Calculated properties

Formula, Space group, System, Method, Remark, EA [eV]
MoW2S5Se, Cm, "free-standing 2D crystal, N = 2 layers", LDA, doubtful, 4.12
AlP, -, "film with its surfaces parallel to the (110) planes, ca. 12 Å thick", HSE06@PBE, -, 4.27
ZrHf3S4Se4, P3m1, "free-standing 2D crystal, N = 2 layers", PBEsol, -, 5.17
SnBiSbTe4, R3m, "sheet, 1 layer", HSE06, doubtful, 4.31